Computed values

[RPBE//r²SCAN+rVV10] bare Cu(100), MoF6 adsorbed, 1.01 nm² cell (remark: not checked against measurements): molecular ΔE_ads (negative for binding) = -0.32 eV
[LAK on r²SCAN geometries] amorphous InGaO_x (In/Ga = 1/1), O atom (bonded to 2 In and 1 Ga; 3.56 Å from the defect) at an O vacancy holding one H (charge -1; as H on metal; the missing O was bonded to 1 In and 2 Ga; nearest metals Ga at 1.9 Å, Ga at 2.0 Å, In at 2.2 Å, In at 3.1 Å and Ga at 3.2 Å) (remark: such values missed their lab check; a learned potential made the glass; it may ionize in a larger cell; metals trap two of the electrons, and in HSE06 such forms are almost never as stable as charge +1): C_Q (e²qQ/h) of ¹⁷O = -2.50 MHz
[r²SCAN+rVV10//rev-vdW-DF2] reaction of MoH* with H* forming Mo* and H2* on Mo(110) (remark: this method puts whole depositions too far uphill): ΔE_rxn (species adsorbed separately) = 0.96 eV
[scalar-relativistic LDA] isolated Cl⁰–Rh⁰ atom pair, lowest-energy electronic solution found, head-on encounter, energy as E_CM (remark: not checked against measurements): minimum interatomic separation R_min in a collision at 1000 eV = 0.555 angstrom, minimum interatomic separation R_min in a collision at 3000 eV = 0.3807 angstrom
[LAK on r²SCAN geometries] amorphous In-Ga-Zn-O (In:Ga:Zn = 5:1:3), In atom (bonded to 5 O; 3.85 Å from the defect) at an O vacancy holding one H (charge +1; as H on metal; the missing O was bonded to 3 In and 1 Zn; nearest metals In at 2.0 Å, In at 2.4 Å, In at 2.5 Å, Zn at 2.9 Å and In at 3.4 Å) (remark: such values missed their lab check, which had only other elements; a learned potential made the glass; the structure isn't a minimum in HSE06): nuclear quadrupole interaction constant C_Q(¹¹⁵In) = 251 MHz
[DFT (r2SCAN)] hexagonal GaN, N antisite on the Ga site, most stable geometry for each charge state (remark: not checked against measurements): lowest principal elastic dipole moment at charge 0 (positive sign: defect expands the lattice) = -13.8 eV, intermediate eigenvalue of the elastic dipole tensor in charge state 0 (positive for lattice expansion) = -13.8 eV, P_1 in the 0 charge state (elastic dipole principal values ordered P_1 ≥ P_2 ≥ P_3, positive for dilatation of the crystal) = 7.7 eV
[LC-ωPBE-D3(BJ)/SMD//B3LYP-D4 with no outer waters] aqueous half-reaction [MoOF(OH)3]⁻ + H2O + H⁺ + e⁻ ⇌ [MoF(OH)4(H2O)]⁻ (remark: the same calculation in ωB97M-V/SMD missed its lab check; the method's mean absolute error on like measurements is 0.44 V): standard electrode potential relative to the standard hydrogen electrode (SHE) = -0.62 V
[PBEsol ΔSCF on r²SCAN+rVV10 geometries] bare (110)-oriented tungsten surface, surface W atom (bonded to H and 10 W, and to C of the adsorbate; level with the adsorbate-free surface's top heavy atom; one of 2 alike) beside reacted EtI (split into C2H5 (on W) and I (on W)), areal coverage of 0.88 per square nanometer (remark: its lab check passed, but had no case like this; other products may be lower): W 4f7/2 core-level binding energy relative to E_F (calibrated against one experimental peak) = 31.22 eV, ΔE_B(W 4f7/2) relative to the substrate line = -0.17 eV